nickel interstitial in amorphous Y2Si2O7, charge 0, mean over cells' lowest sites by r2SCAN (remark: a learned potential made the glass) -> Bader charge on the Ni atom 0.14 e, total magnetisation 0.0 μB
nickel interstitial in amorphous SnO2, charge +3, mean over cells by r2SCAN (remark: a learned potential made the glass; a saddle is unconfirmed) -> Bader charge of Ni at the migration saddle point 1.33 e, total magnetisation at the diffusion saddle point 1 μB, d_min(Ni–X), X = any atom, migration saddle point 1.81 angstrom, E_strain of the glass (transition state of migration) 4.54 eV
additional Ni atom in BPSG containing three B and two P atoms for every 14 Si atoms, charge 0, mean over cells by r2SCAN (remark: the glass is a bond-switching model; an electronic state is unsure) -> Bader charge of Ni at the migration saddle point 0.37 e, total magnetisation at the diffusion saddle point 0.0 μB, d_min(Ni–X), X = any atom, migration saddle point 1.97 angstrom, E_strain of the glass (transition state of migration) 1.83 eV
pristine Ni(111), surface Ni atom (bonded to 9 Ni, and to Zn of the adsorbate; level with the adsorbate-free surface's top heavy atom; one of 3 alike) beside the adsorbed product of the step ZnEt2 → ZnEt* + Et*, coverage 1.20 per nm² by r2SCAN on r2SCAN+rVV10 geometries (remark: the product may have lower forms) -> ground-state QTAIM charge of Ni -0.11 e, final-state Bader charge of Ni, including the core-hole charge 0.08 e, local spin magnetic moment on Ni in the ground state 0.60 μB, m_spin at the Ni site (core hole present) -0.04 μB
HfC (Fm-3m), Ni hopping between interstitial positions by r2SCAN -> Bader charge on Ni in the most stable configuration -0.04 e, m_Ni, lowest-energy state 0 μB, ΔV_rel (ground state) 15.3 Å3, shortest Ni–C interatomic distance in the most stable configuration 2.02 angstrom, shortest Ni–Hf interatomic distance in the most stable configuration 2.27 angstrom